formula & space group & system & functional & calculated smallest direct gap [eV] \\
\hline
tetragonal VNbO$_5$ & P4/nmm & +0.75% uniaxial deformation along [100] & MN12-SX & 3.075 \\